{"compound": "In-Ga-Zn oxide (amorphous, 2:1:3 metal atomic ratio)", "system": "O atom (bonded to 1 In and 3 Zn; 3.36 Å from the defect) at an O vacancy (charge +2; the missing O was bonded to 3 In and 1 Zn; nearest metals In at 2.3 Å, In at 2.3 Å, In at 2.4 Å, Zn at 2.8 Å and Zn at 3.3 Å)", "method": "LAK on r²SCAN geometries", "remark": "such values missed their lab check; a learned potential made the glass", "¹⁷O quadrupolar coupling constant C_Q [MHz]": -1.67}
{"compound": "amorphous In-Ga oxide (In:Ga = 1:5)", "system": "O atom (bonded to 3 Ga at 1.81 to 1.90 Å), defect-free, quenched sample 5", "method": "r²SCAN with semicore states", "remark": "such values missed their lab check; a learned potential made the glass", "¹⁷O quadrupolar coupling constant C_Q [MHz]": 5.87}
{"compound": "In-Ga-Zn oxide (amorphous, 2:3:1 metal atomic ratio)", "system": "O atom (bonded to 3 In and 1 Ga; 4.00 Å from the defect) at interstitial H (charge -1; as a hydroxyl; nearest metals Ga at 2.6 Å, Ga at 2.6 Å, Ga at 2.8 Å, Ga at 3.4 Å and Zn at 3.4 Å)", "method": "r2SCAN", "remark": "such values missed their lab check; a learned potential made the glass; it may ionize in a larger cell; metals trap two of the electrons, and in HSE06 such forms are almost never as stable as charge +1; the sign means little, as η is near 1", "¹⁷O quadrupolar coupling constant C_Q [MHz]": 2.68, "quadrupolar asymmetry": 0.94}
{"compound": "In-Ga-Zn oxide (amorphous, 1:4:1 metal atomic ratio)", "system": "O atom (bonded to 1 In, 1 Ga and 1 Zn; 3.61 Å from the defect) at interstitial H (charge +1; as a hydroxyl; nearest metals Ga at 2.2 Å, Zn at 2.4 Å, Ga at 2.7 Å, In at 2.8 Å and In at 2.9 Å)", "method": "HSE06 on r²SCAN geometries", "remark": "such values missed their lab check; a learned potential made the glass", "¹⁷O quadrupolar coupling constant C_Q [MHz]": 5.21}
{"compound": "low-density amorphous structure of InGaZnO₄ at 5.53 grams per cubic centimetre", "system": "O atom (bonded to 1 In, 1 Ga and 2 Zn; to 1 Ga and 2 Zn without the defect; 2.86 Å from the defect) at an O vacancy (charge +2; the missing O was bonded to 1 In, 1 Ga and 2 Zn; nearest metals Zn at 1.5 Å, Ga at 2.3 Å, In at 2.4 Å, Ga at 3.2 Å and Zn at 3.3 Å)", "method": "LAK on r²SCAN geometries", "remark": "such values missed their lab check; a learned potential made the glass", "¹⁷O quadrupolar coupling constant C_Q [MHz]": 5.35}
{"compound": "In-Ga-Zn oxide (amorphous, 3:1:1 metal atomic ratio)", "system": "O atom (bonded to 1 In, 1 Ga and 1 Zn at 1.85 to 2.21 Å), quenched sample no. 7, free of defects", "method": "LAK on r²SCAN geometries", "remark": "such values missed their lab check; a learned potential made the glass", "¹⁷O quadrupolar coupling constant C_Q [MHz]": 5.25}
{"compound": "amorphous In-Ga-Zn oxide (In:Ga:Zn = 2:1:1)", "system": "O atom (bonded to 1 In, 1 Ga and 1 Zn; 2.83 Å from the defect) at an O vacancy holding one H (charge -1; as H on metal; the missing O was bonded to 1 In, 1 Ga and 1 Zn; nearest metals Zn at 1.5 Å, Ga at 1.8 Å, In at 2.0 Å, Ga at 2.7 Å and Zn at 3.5 Å)", "method": "HSE06 on r²SCAN geometries", "remark": "such values missed their lab check; a learned potential made the glass; the structure isn't a minimum in HSE06; it may ionize in a larger cell; metals trap two of the electrons, and in HSE06 such forms are almost never as stable as charge +1", "¹⁷O quadrupolar coupling constant C_Q [MHz]": 4.46}
{"compound": "gallium zinc oxide (amorphous, 1 Ga per 1 Zn)", "system": "O atom (bonded to 3 Ga; 3.50 Å from the defect) at interstitial H (charge -1; as a hydroxyl; nearest metals Ga at 2.5 Å, Ga at 2.6 Å, Zn at 2.6 Å, Zn at 2.9 Å and Zn at 3.4 Å)", "method": "r2SCAN", "remark": "such values missed their lab check; a learned potential made the glass; metals trap two of the electrons; includes a lasting rearrangement of the glass", "¹⁷O quadrupolar coupling constant C_Q [MHz]": 6.12, "quadrupolar asymmetry": 0.36}